We ran r²SCAN+rVV10 on BaPd2Bi2 [P4/nmm] and found that its width of hyperbolic range is 0.00 eV and its mean interband ε2 from 800 to 2500 nm is 31. When tetragonal WMnMgO6 [P4_2nm, #102] is calculated with r²SCAN+U shifted to the HSE06 gap, the calculated onset above band gap is 0.71 eV, the onset of direct absorption at 10 per μm is 3.53 eV, the direct absorption at 589 nm is 0.00 per μm and the efficiency of an ideal solar cell 0.5 μm thick by direct absorption is 4.2 %. We ran DFT-r2SCAN on tetragonal Pu2Pa3O9 [I-4m2, #119] and found that its volume is 14.5 Å³/atom. When monoclinic Ni2BaS4 [P2_1/m, #11] is calculated with DFT-r2SCAN, the distance to the next valence band is 0.09 eV. When Sn4OS3 [Pmn21] is calculated with r²SCAN+SOC, the valence spin splitting is 0.00 meV, the conduction spin splitting is 0.00 meV and the conduction spin splitting coefficient α is 0.11 eV Å. We ran DFT-r2SCAN on D019 Ir3W and found that its unscreened plasma energy of free electrons is 5.07 eV, its sunlight absorbed by an opaque piece is 40 %, its daylight through a 10 nm film is 12 %, its width of hyperbolic range is 0.00 eV and its mean interband ε2 from 800 to 2500 nm is 37. When Rb3Sr2PaSe6 [C2/m] is calculated with r²SCAN+SOC, the valence spin splitting is 0.00 meV, the valence spin splitting coefficient α is 0.00 eV Å, the conduction spin splitting is 0.00 meV and the conduction spin splitting coefficient α is 0.00 eV Å. We ran DFT-r2SCAN on tetragonal Zn4Pt15Co [P4/mmm, #123] and found that its states at the Fermi level per eV per atom of its element (Co 3d) is 0.72, its states at the Fermi level per eV per atom of its element (Pt 5d) is 0.86 and its states at the Fermi level per eV per atom of its element (Zn 3d) is 0.017. When Ni4PtSn [P6/mmm] is calculated with DFT-r2SCAN, the electrons per atom (filled shells, Sn 5p) is 3.1 and the band centre from the Fermi level (filled shells, Sn 5p) is -4.71 eV. We ran DFT-r2SCAN on cubic Ir7Mg4Ge6 [Im-3m, #229] and found that its mean Bader basin volume (Mg) is 5.5 Å³, its mean Bader basin volume (Ir) is 21.0 Å³ and its mean Bader basin volume (Ge) is 16.0 Å³. We ran r²SCAN+rVV10 on CsSrAsS4 [P21/m] and found that its quadrupole coupling size (Sr) is 25.0 MHz, its highest NQR line (Sr) is 3.96 MHz, its field gradient Vzz (As) is 1.13 ×10²¹ V/m², its field gradient's asymmetry (As) is 0.37, its quadrupole coupling size (As) is 8.53 MHz and its highest NQR line (As) is 4.36 MHz. We ran r²SCAN+rVV10 on monoclinic Y4SiAsTe2 [P2/m, #10] and found that its electrons per atom (filled shells, Y 4d) is 2.0, its electrons per atom (filled shells, Si 3p) is 3.3, its band centre from the Fermi level (filled shells, Si 3p) is -1.89 eV, its electrons per atom (filled shells, As 4s) is 1.5, its band centre from the Fermi level (filled shells, As 4s) is -11.22 eV and its electrons per atom (filled shells, As 4p) is 4.0. We ran r²SCAN+rVV10 on trigonal SnNi2Te3 [P-3m1, #164] and found that its resistivity times mean free path along worst axis is 22.0 ×10⁻¹⁶ Ω m². We ran DFT-r2SCAN on tetragonal Al4GaZn3Ba2 [P-4m2, #115] and found that its electrons per atom (filled shells, Ba 5p) is 5.9, its band centre from the Fermi level (filled shells, Ba 5p) is -13.23 eV, its electrons per atom (filled shells, Zn 3d) is 10, its band centre from the Fermi level (filled shells, Zn 3d) is -7.33 eV, its electrons per atom (filled shells, Ga 4s) is 1.2 and its band centre from the Fermi level (filled shells, Ga 4s) is -6.42 eV. When rhombohedral VNa3K3Br8 [R-3m, #166] is calculated with r²SCAN+SOC, the orbital moments (spins along c, V) is -0.009 μB and the orbital moments (spins along a, V) is -0.009 μB. When monoclinic Y6Si2Te3S [C2/m, #12] is calculated with r²SCAN+rVV10, the reflectance (450 nm) is 30 %, the reflectance (550 nm) is 32 %, the reflectance (633 nm) is 37 % and the reflectance (650 nm) is 37 %.